orthorhombic Sr2AuGe3 (Fmmm), Zn replacing Ge (site 2 of 2), 1/12 substitution / HSE06 / density of states within about 0.4 eV of the Fermi level: 0.246 states/eV per atom